Calculated properties

NiCo2Ru2 (space group P2/m), -1% (001) biaxial strain by PBEsol (remark: without LO-TO splitting) => highest zone-center phonon 282 cm⁻¹
strontium orthogermanate (space group I4/mmm) by vdW-DF3-opt2 => calculated band gap 2.76 eV
CsVTe2 (space group C2/c) by HSE06 => volume 42.6 Å³ per atom
Mn2B2Si (space group Cmmm) by PET-OMat-S (machine-learned potential) => volume 8.7 Å³ per atom
TiNbMoAl5 (space group P4/mmm) by HSE06 => lowest optical phonon at the zone centre (negative if imaginary) 142.6 cm⁻¹
Zn2STe (space group R3m) by TPSS => calculated smallest direct gap 0.470 eV
PdRuAl2 (space group Fm-3m) by MS2 (remark: doubtful) => mean Fermi velocity 4.767 10⁵ m/s
Li2CsAs (space group R-3m) by rMGGAC => hole mass (harmonic mean over directions) 0.505 m_e